Computed values

rhombohedral Sc2In2GaN5 [R3m, #160] | DFT (PBEsol) | orientationally averaged effective hole mass (harmonic average) 0.451 m₀
monoclinic In2Al2S3Se [Pm, #6] | GLLB-SC | orientationally averaged effective hole mass (harmonic average) 0.546 m₀
hexagonal Ca2H3PO6 [P-62m, #189] | DFT (LDA) (remark: doubtful) | orientationally averaged effective hole mass (harmonic average) 1.202 m₀
trigonal Mg2CdZn3O6 [P3m1, #156] | r2SCAN+D4 | orientationally averaged effective hole mass (harmonic average) 1.190 m₀
trigonal WMoSTe3 [P3m1, #156], -2.4% uniaxial strain along [1-100] | rVV10 (remark: doubtful: the gap is so narrow that the bands may be inverted) | orientationally averaged effective hole mass (harmonic average) 1.247 m₀
YAlO3 [R3m] | TPSS | orientationally averaged effective hole mass (harmonic average) 0.753 m₀
orthorhombic Cs2Au2Br5Cl [Fmm2, #42] | DFT (PBE) | orientationally averaged effective hole mass (harmonic average) 0.266 m₀
monoclinic GeSi2 [C2/m, #12], +1.5% uniaxial strain along [100] | DFT (PBE) | orientationally averaged effective hole mass (harmonic average) 0.175 m₀ | E_strain 2.084 meV/atom | uniaxial stress σ (positive in tension) 2.072 GPa